* RhSbS (P2_13): r²SCAN electron-phonon coupling λ with 0.05 holes per atom in r2SCAN 0.439, logarithmic mean energy of the phonons that couple with 0.05 holes per atom in r2SCAN 22.5 meV, superconducting temperature by anisotropic theory with 0.05 holes per atom in r2SCAN 1.7 K, superconducting temperature with 0.05 holes per atom in r2SCAN 1.6 K
* GaS (R3m): r²SCAN electron-phonon coupling λ with 0.05 holes per atom in r2SCAN 0.259, logarithmic mean energy of the phonons that couple with 0.05 holes per atom in r2SCAN 14.9 meV, superconducting temperature by anisotropic theory with 0.05 holes per atom in r2SCAN 0.0 K, superconducting temperature with 0.05 holes per atom in r2SCAN 0.0 K
* CuPt-ordered Ga0.5Al0.5As (R3m): r²SCAN electron-phonon coupling λ with 0.05 holes per atom in r2SCAN 0.271, logarithmic mean energy of the phonons that couple with 0.05 holes per atom in r2SCAN 18.9 meV, superconducting temperature by anisotropic theory with 0.05 holes per atom in r2SCAN 0.0 K, superconducting temperature with 0.05 holes per atom in r2SCAN 0.0 K
* MgB2C2 (Pnnm): r²SCAN electron-phonon coupling λ with 0.05 holes per atom in r2SCAN 0.855, logarithmic mean energy of the phonons that couple with 0.05 holes per atom in r2SCAN 69.3 meV, superconducting temperature by anisotropic theory with 0.05 holes per atom in r2SCAN 48.2 K, superconducting temperature with 0.05 holes per atom in r2SCAN 42.6 K
* alpha-SnS (Pnma): r²SCAN electron-phonon coupling λ with 0.05 holes per atom in r2SCAN 0.50, logarithmic mean energy of the phonons that couple with 0.05 holes per atom in r2SCAN 11.7 meV, superconducting temperature by anisotropic theory with 0.05 holes per atom in r2SCAN 1.6 K, superconducting temperature with 0.05 holes per atom in r2SCAN 1.4 K
* ZnSnAsP (I2_12_12_1): r²SCAN electron-phonon coupling λ with 0.05 holes per atom in r2SCAN 0.189, logarithmic mean energy of the phonons that couple with 0.05 holes per atom in r2SCAN 15.2 meV, superconducting temperature by anisotropic theory with 0.05 holes per atom in r2SCAN 0.0 K, superconducting temperature with 0.05 holes per atom in r2SCAN 0.0 K
* Mg2Al2Se5 (P-3m1): r²SCAN electron-phonon coupling λ with 0.05 holes per atom in r2SCAN 0.35, logarithmic mean energy of the phonons that couple with 0.05 holes per atom in r2SCAN 12.3 meV, superconducting temperature by anisotropic theory with 0.05 holes per atom in r2SCAN 0.2 K, superconducting temperature with 0.05 holes per atom in r2SCAN 0.2 K
* KZnAs (P-6m2): r²SCAN electron-phonon coupling λ with 0.05 holes per atom in r2SCAN 0.253, logarithmic mean energy of the phonons that couple with 0.05 holes per atom in r2SCAN 16.6 meV, superconducting temperature by anisotropic theory with 0.05 holes per atom in r2SCAN 0.0 K, superconducting temperature with 0.05 holes per atom in r2SCAN 0.0 K
* AgPS (Pnma): r²SCAN electron-phonon coupling λ with 0.05 holes per atom in r2SCAN 0.272, logarithmic mean energy of the phonons that couple with 0.05 holes per atom in r2SCAN 10.0 meV, superconducting temperature by anisotropic theory with 0.05 holes per atom in r2SCAN 0.0 K, superconducting temperature with 0.05 holes per atom in r2SCAN 0.0 K
* AlS (R3m): r²SCAN electron-phonon coupling λ with 0.05 holes per atom in r2SCAN 0.60, logarithmic mean energy of the phonons that couple with 0.05 holes per atom in r2SCAN 12.7 meV, superconducting temperature by anisotropic theory with 0.05 holes per atom in r2SCAN 3.2 K, superconducting temperature with 0.05 holes per atom in r2SCAN 3.0 K
* Cu2CdSnTe2S2 (Fmm2): r²SCAN electron-phonon coupling λ with 0.05 holes per atom in r2SCAN 0.139, logarithmic mean energy of the phonons that couple with 0.05 holes per atom in r2SCAN 9.5 meV, superconducting temperature by anisotropic theory with 0.05 holes per atom in r2SCAN 0.0 K, superconducting temperature with 0.05 holes per atom in r2SCAN 0.0 K
* wurtz-kesterite Li2ZnSnS4: r²SCAN electron-phonon coupling λ with 0.05 holes per atom in r2SCAN 0.303, logarithmic mean energy of the phonons that couple with 0.05 holes per atom in r2SCAN 11.2 meV, superconducting temperature by anisotropic theory with 0.05 holes per atom in r2SCAN 0.0 K, superconducting temperature with 0.05 holes per atom in r2SCAN 0.0 K
* CdGaSbTe (R3m): r²SCAN electron-phonon coupling λ with 0.05 holes per atom in r2SCAN 0.253, logarithmic mean energy of the phonons that couple with 0.05 holes per atom in r2SCAN 10.3 meV, superconducting temperature by anisotropic theory with 0.05 holes per atom in r2SCAN 0.0 K, superconducting temperature with 0.05 holes per atom in r2SCAN 0.0 K
* chalcopyrite CuGaTe2 (I-42d): r²SCAN electron-phonon coupling λ with 0.05 holes per atom in r2SCAN 0.123, logarithmic mean energy of the phonons that couple with 0.05 holes per atom in r2SCAN 10.0 meV, superconducting temperature by anisotropic theory with 0.05 holes per atom in r2SCAN 0.0 K, superconducting temperature with 0.05 holes per atom in r2SCAN 0.0 K
* HgCdTeSe (R3m): r²SCAN electron-phonon coupling λ with 0.05 holes per atom in r2SCAN 0.222, logarithmic mean energy of the phonons that couple with 0.05 holes per atom in r2SCAN 4.6 meV, superconducting temperature by anisotropic theory with 0.05 holes per atom in r2SCAN 0.0 K, superconducting temperature with 0.05 holes per atom in r2SCAN 0.0 K
* CdAl4As4Se (R3m): r²SCAN electron-phonon coupling λ with 0.05 holes per atom in r2SCAN 0.303, logarithmic mean energy of the phonons that couple with 0.05 holes per atom in r2SCAN 18.1 meV, superconducting temperature by anisotropic theory with 0.05 holes per atom in r2SCAN 0.0 K, superconducting temperature with 0.05 holes per atom in r2SCAN 0.0 K